Calculated properties

compound  space group  system  functional  remark  result
(11-20)-oriented ordered CdS0.75Te0.25 surface  R-3m  9.7 Å thick film  r2SCAN+D3(BJ)-ATM  -  work function 5.00 eV
(11-20)-oriented In2NAs surface  P3m1  3.9 Å thick film  PBE+D4  -  electron affinity 3.68 eV
tetragonal LaC2  I4/mmm  point defect Y_La, 1 of 8 replaced  DFT-PBE  -  density of states within about 0.4 eV of the Fermi level 0.319 states/eV per atom
CsRbClI  P4mm  neutral point defect Cl_I, 32-site supercell  DFT-PBE  -  theoretical widest gap near the Fermi level 3.973 eV; theoretical gap between filled and empty levels 3.973 eV
BiVSe4  P2/m  sheet, 1 layer  PBE+D3(BJ)  doubtful: the cell's symmetry or starting geometry may have kept it from a lower structure  density of states within about 0.2 eV of the Fermi level 0.479 states/eV per atom; spin polarisation near the Fermi level 47.81 %; largest spin moment on one atom 0.790 μB
zinc-blende HfC  F-43m  (110) surface, 7.1 Å film  DFT (LDA)  -  ionization energy 3.26 eV
(10-10)-oriented HfMoP surface  P-62m  18.0 Å thick film  DFT-PBE  -  mean distance to the nearest neighbour 2.567 Å; distance between the film's outermost nuclei 16.47 Å; shortest distance between two atoms 2.417 Å
Ge2SnSi3N8  Pm  -  GLLB-SC  doubtful  hole mass (harmonic mean over directions) 2.847 m_e